TaFeIr2 (No. 119), on the lattice of CrFeIr2 / PBEsol (remark: without LO-TO splitting) / highest-frequency Γ mode without LO–TO splitting: 252 cm-1
Cd3Mn2SeTe4 (No. 119) / LDA+U+SOC (remark: not the ground state) / largest on-site spin moment: 4.533 μ_B / magnitude of the largest atomic orbital magnetic moment: 0.010 μ_B
Al4N3As (No. 156), at 3 GPa / r²SCAN / near-Fermi-level density of states (DOS, window half-width ≈ 0.2 eV): 0.114 states/eV per atom
KNaTeBr2Cl4 (No. 5) / rMS-RPBEl / average volume per atom: 38 Å³/atom
BaPbWO6 (No. 149) / PBEsol (remark: without LO-TO splitting) / highest-frequency Γ mode without LO–TO splitting: 749 cm-1
Mg2Zn4Sb3As (Cm) / PBEsol / near-Fermi-level density of states (DOS, window half-width ≈ 0.4 eV): 0.176 states/eV per atom / mixing energy relative to MgZn2As2 and MgZn2Sb2 in the P-3m1 structure: 13.38 meV atom⁻¹
Au2AgAl (No. 123) / HSE06 / near-Fermi-level density of states (DOS, window half-width ≈ 0.2 eV): 0.226 states/eV per atom
RuPt2AuAl2 (P-4m2), on the lattice of RuPt2CuAl2 / PBEsol / e-ph resistivity at 300 K (I ∥ ab): 26.96 micro-ohm cm / phonon resistivity ρ_ph parallel to c at T = 300 K: 96.31 micro-ohm cm / λ: 0.299 / average distance an electron travels between collisions at 300 K: 5.904 nm